Calculated properties

r²SCAN-L run on SrFeRhAs2 (strontium iron rhodium arsenide) in C2, #5 finished: DOS near EF (about ±0.4 eV) = 0.500 states/eV per atom
PBEsol run on Ru-Ag-Cu compound RuAg2Cu3 in P3m1, #156, +1.2% (0001) biaxial strain (remark: doubtful) finished: maximum local spin moment = 0.499 μB, energy difference ΔE with respect to the unstrained lattice = 3.814 meV/atom
PBEsol+DMFT run on MnRuSi2 in P21, on the lattice of MnFeSi2 finished: theoretical band gap = 0.00 eV
OFR2 run on SrIrPb in P4/nmm, at 4 GPa finished: DOS near EF (about ±0.2 eV) = 0.543 states/eV per atom
PBEsol run on Ga4 Sb1 Se3 in I4/mmm, #139 finished: ΔHf = -0.31 eV atom⁻¹
HSE06 run on S1 Se1 Tl1 in P2_1/c, #14 finished: theoretical minimum direct band gap = 1.826 eV, hole eff. mass (directional harmonic avg.) = 0.465 m_0
r2SCAN run on Hf2Si in P-62m finished: ΔHf = -0.71 eV atom⁻¹; vs experiment: Hf2Si (I4/mcm): formation enthalpy = -188.3 kJ/mol
vdW-DF3-opt1 run on RbTaO3 (rubidium tantalum oxide) in Pm-3m, #221 finished: electron effective mass m* = 0.40 m_0